Computed values

- trigonal K8Li8Pb7AlF48 [No. 149]: DFT-r2SCAN (remark: the magnetic order is undecided) magnetic moment per atom 0.01 μ_B/atom
- hexagonal Sc2SbTe [No. 194]: r²SCAN+rVV10 shear modulus μ 43 GPa, Young's modulus 107 GPa
- orthorhombic Sr2Cu9Al [No. 65], (001)-oriented surface: DFT-r2SCAN (remark: on the SrCu2 side of (001), next to Cu and Sr) E_ads(dissociated H2O, adjacent fragments, r2SCAN) -1.51 eV
- rock-salt BaSe: r²SCAN+rVV10 bulk modulus B_0 41 GPa; vs lab value: bulk modulus 41.5 GPa
- monoclinic AgPd2F5 [No. 12]: DFT-r2SCAN volume 14.3 Å³ per atom
- 2H-CuScO2 [P63/mmc], (21-30) surface: DFT-PBEsol E_surf 1.00 J/m²
- orthorhombic LuVO4 [No. 63]: DFT-HSE06 theoretical E_g 4.86 eV; vs lab value: LuVO4 (I41/amd): band gap 3.8 eV (single crystal)
- Cs8Cu16V7MoSe32 [P1]: r²SCAN+rVV10 volumetric mass density 5.08 g cm⁻³, energy relative to competing phases 9 meV atom⁻¹, atomization energy per atom 3.94 eV per atom
- Ni5Si [Cmmm], (151) surface: DFT-r2SCAN E_surf 2.30 J/m²
- trigonal Mg5Nb4O15 [No. 165]: DFT-r2SCAN bulk modulus B_0 171 GPa
- cubic Mn6FeSnN2 [No. 225], (210)-oriented surface: DFT-r2SCAN E_surf 1.53 J/m²
- cubic Tl2O3 [No. 206]: r²SCAN+rVV10 formation energy from the elements -0.84 eV per atom; vs lab value: formation enthalpy -390.4 kJ/mol (cubic, 298 K)